First-principles data

crystal; space group; system; method; result
ordered MgS₀.₂₅Se₀.₂₅Te₀.₅; No. 6; P-for-Se substitution, on 1 of 4 sublattice sites; DFT-PBE; energy of substitution 2.58 eV
ScHO₂; No. 36; two-dimensional crystal, 2L; vdW-DF-cx; cleavage energy E_cl 1.01 J/m²
CoNiAs₂; No. 58; (001)-oriented surface, t_film = 12.7 Å; DFT-PBE; DOS within ~0.2 eV of E_F 0.655 states/eV per atom
GeSi₂N₄; No. 11; (010)-oriented surface, t_film = 5.9 Å; DFT-PBEsol; E_vac − E_CBM 4.55 eV